Simulation summary

Compound; Symmetry; Case; Theory; Result
Cu3Hg2Ti; P-3m1; -; PBEsol; "electronic DOS in a window of about ±0.2 eV centered on the Fermi energy 0.622 states/eV per atom; isotropic shear modulus μ (Hill approximation) 26.21 GPa; VRH-averaged elastic modulus E 73.65 GPa; elastic stiffness coefficient c11 210.2 GPa; elastic stiffness coefficient c12 103.7 GPa; elastic stiffness coefficient c13 81.95 GPa"
CuPdLaY; F-43m; on the lattice of YScPdCu; PBEsol; "electronic DOS in a window of about ±0.2 eV centered on the Fermi energy 0.793 states/eV per atom; average v_F 4.082 10⁵ m/s; Drude ħω_p (rms average over x, y and z) 5.287 eV; direction-averaged resistivity scaling figure of merit (ρ_0λ) 9.179 10⁻¹⁶ Ω m²"
Bi2Hg2RbCs; P4mm; -; HSE06; electronic DOS in a window of about ±0.2 eV centered on the Fermi energy 0.216 states/eV per atom
IrRuGe4; P4/mmm; -; MS0; electronic DOS in a window of about ±0.2 eV centered on the Fermi energy 0.657 states/eV per atom